Computed values

| Formula | Space group | Theory | Remark | Result |
|---|---|---|---|---|
| orthorhombic NbWMo2Rh2 | Imm2 | DFT-PBEsol | - | lowest ω_opt(Γ) (< 0 if imaginary) -58.99 cm⁻¹ |
| hexagonal NiZn2In | P63/mmc | DFT-HSE06 | doubtful: it includes the strain energy of another functional's geometry | E_form -0.1 eV per atom |
| cubic Mo3Fe | Pm-3n | BEEF-vdW | - | density of states within about 0.2 eV of the Fermi energy 0.806 states/eV per atom; Hill-averaged shear modulus GH 110.5 GPa; Hill Young's modulus EH 286.0 GPa; second-order elastic constant C11 465.9 GPa; second-order elastic constant C12 113.4 GPa; second-order elastic constant C44 80.15 GPa |
| tetragonal ScFe2CoC | P4/mmm | DFT-HSE06 | - | E_form -0.1 eV per atom |